HSE03 run on La3N3Ni2P2 (space group I4/mmm) finished: calculated VBM–CBM gap = 0.00 eV